Simulation summary

MVS run on W2MoCr in Fm-3m, keeping the V2MoCr lattice finished: magnetic moment per atom = 0.02 Bohr magnetons per atom
r²SCAN+rVV10 run on Cs2NiF5 in P4/mmm, under uniaxial strain of -1.2% in the [001] direction finished: magnetic moment per atom = 0.00 Bohr magnetons per atom